Mo in Im-3m, No. 229, Mo-site Zr impurity at the screw dislocation (b = 1/2⟨111⟩), b = 1/2⟨111⟩, ξ ∥ ⟨111⟩, defect repeated periodically every 8.1 Å along the line
functional: PBEsol
nearest-neighbor distance of Zr in the bulk: 2.76 Å
Löwdin partial charge of Zr in bulk material: -0.11 e

Ru in P6_3/mmc, No. 194, zirconium on the ruthenium site at the prism-plane a-type edge dislocation, dislocation with 1/3⟨11-20⟩ Burgers vector on the (1-100) slip plane, line sense along [0001], supercell length 8.5 Å per defect along the line
functional: PBEsol
distance between Zr and its closest neighboring atom at the core: 2.7 Å
Löwdin charge on Zr at the dislocation core: 0.17 e
distance of the lowest-energy site from the dislocation core centre: 1.7 Å
excess Voronoi volume of the lowest-energy site, evaluated in the undecorated dislocation core: 21.2 %